| formula | space group | system | theory | remark | result |
|---|---|---|---|---|---|
| α-quartz SiO2 | P3221 | Ge on Si's site next to interstitial O, charge +2, spin 1, about C1 symmetry, nucleus: Si with 4 O at 1.55 to 1.93 Å, 2.77 Å from the atom with the most spin | DD-PBE0 on HSE06 geometries | the isotropic part lacks core polarization | Fermi-contact hyperfine coupling a for silicon-29 -7.00 MHz; A_dip(²⁹Si) (A∥ = A_iso + 2A_dip) -2.56 MHz |
| bare Ru(0001) | - | ordered monolayer of the thiol C12H26S (R-SH → RS* + ½ H2, R = dodecyl), 5.29 molecules per nm², 1 per cell | BEEF-vdW on rev-vdW-DF2 geometries | this kind of calculation missed its lab check; such changes were mostly too negative | work function change upon coating -2.26 eV |
| a-InGaZnO4 at a low density of 4.75 g/cm³ | - | O atom (bonded to 1 In and 2 Ga; 2.98 Å from the defect) at an O vacancy holding one H (charge -1; as H on metal; the missing O was bonded to 1 Ga and 2 Zn; nearest metals Ga at 1.8 Å, Zn at 2.3 Å, Zn at 2.7 Å, In at 3.1 Å and Ga at 3.8 Å) | HSE06 on r2SCAN geometries | such values missed their lab check; a learned potential made the glass; metals trap two of the electrons, and in HSE06 such forms are almost never as stable as charge +1 | ¹⁷O QCC (C_Q) 4.29 MHz |
| HfO2:Yb (Pca2₁, 12.5% cation-site substitution, 3.12% of O sites vacant for charge balance) | - | mechanically free, single Hf28Yb4O62 SQS, monodomain, long axis as 1, polarization as 3, sign of P taken from the fluorite reference | HSE | not checked against measurements | d33 -0.5 pm/V; d31 0.4 pm/V; d32 -2.4 pm/V; d15 2.2 pm/V; d24 7.4 pm/V; d33,f (clamped film, along c) -1.20 pm/V |